At the optB86b-vdW on r2SCAN geometries level, Sb diffusion via vacancies in tetragonal N1 Ti2 (P4_2/mnm, tetragonal) (on Ti's site, paired with a vacancy of Ti, rich limits set by the pure elements or spontaneous vacancies, ignoring other compounds) (remark: the same calculation in r2SCAN missed its lab check; may not be converged with the cell's size; diffusion in real samples may be far faster) shows an Ea for diffusion, equilibrium cv, Ti-rich of 4.18 eV and an Ea for diffusion, equilibrium cv, N-rich of 2.01 eV.
According to r2SCAN, La diffusion via vacancies in hexagonal Al1 C1 Ti2 (P6_3/mmc, hexagonal) (on Al's site, paired with a vacancy of Al) (remark: this method missed its lab check; diffusion in real samples may be far faster) has an Ea for diffusion, equilibrium cv, vs. bulk Al of 3.31 eV.
At the optB86b-vdW on r2SCAN geometries level, Sc migration by the vacancy mechanism in TaSi2 (P6222) (on Ta's site, paired with a vacancy of Ta, rich limits set by the pure elements or spontaneous vacancies, ignoring other compounds) (remark: the same calculation in r2SCAN missed its lab check; an upper bound; diffusion in real samples may be far faster) shows an Ea for diffusion, equilibrium cv, Ta-rich of 8.52 eV and an Ea for diffusion, equilibrium cv, Si-rich of 7.16 eV.
According to r2SCAN, Bi migration by the vacancy mechanism in NiAl (Pm-3m) (starting from Bi on Ni's site and a vacancy of Ni, whose lowest pair has Bi moved to Al's site, rich limits set by the pure elements or spontaneous vacancies, ignoring other compounds) (remark: this method missed its lab check; may not be converged with the cell's size; an upper bound; diffusion in real samples may be far faster) has an Ea for diffusion, equilibrium cv, Ni-rich of 2.80 eV and an Ea for diffusion, equilibrium cv, Al-rich of 1.74 eV.
At the PBEsol on r2SCAN geometries level, Mn diffusion via vacancies in orthorhombic Si2 Zr1 (Cmcm, orthorhombic) (on Zr's site, paired with a vacancy of Zr, axes c < a < b, rich limits set by the pure elements or spontaneous vacancies, ignoring other compounds) (remark: the same calculation in r2SCAN missed its lab check; diffusion in real samples may be far faster) shows an Ea for diffusion, equilibrium cv, Zr-rich of 7.41 eV and an Ea for diffusion, equilibrium cv, Si-rich of 5.13 eV.
According to RPBE on r2SCAN geometries, Na migration by the vacancy mechanism in NbSi2 (P6222) (on Si's site, paired with a vacancy of Si, rich limits set by the pure elements or spontaneous vacancies, ignoring other compounds) (remark: the same calculation in r2SCAN missed its lab check; diffusion in real samples may be far faster) has an Ea for diffusion, equilibrium cv, Nb-rich of 2.21 eV and an Ea for diffusion, equilibrium cv, Si-rich of 3.00 eV.
According to RPBE on r2SCAN geometries, Ag diffusion via vacancies in hexagonal B2 Hf1 (P6/mmm, hexagonal) (on Hf's site, paired with a vacancy of Hf, rich limits set by the pure elements or spontaneous vacancies, ignoring other compounds) (remark: the same calculation in r2SCAN missed its lab check; may not be converged with the cell's size; diffusion in real samples may be far faster) has an Ea for diffusion, equilibrium cv, Hf-rich of 9.24 eV and an Ea for diffusion, equilibrium cv, B-rich of 6.30 eV.
At the optB86b-vdW on r2SCAN geometries level, Rh diffusion via vacancies in cubic Al1 Os1 (Pm-3m, cubic) (on Os's site, paired with a vacancy of Os, rich limits set by the pure elements or spontaneous vacancies, ignoring other compounds) (remark: the same calculation in r2SCAN missed its lab check; diffusion in real samples may be far faster) shows an Ea for diffusion, equilibrium cv, Os-rich of 4.15 eV and an Ea for diffusion, equilibrium cv, Al-rich of 3.41 eV.